| crystal | case | method | remark | change in electron Schottky barrier height on polarization reversal (P away from minus toward the electrode) [eV] |
|---|---|---|---|---|
| a shorted capacitor of polar (Pca21) Hf0.5Zr0.5O2 (001) between Mo(110) electrodes | 8 cation planes thick, ordered alloy, bcc Mo strained to fit the film, abrupt single-domain model, polarization counted from cubic fluorite, with Ta in place of all the outermost cations and 1/2 O added for each outermost cation at its top interface, at the bottom electrode | LDA on r2SCAN+rVV10 geometries | the same calculation in r2SCAN+rVV10 missed its lab check; includes any change in the interface's bonding | 0.10 |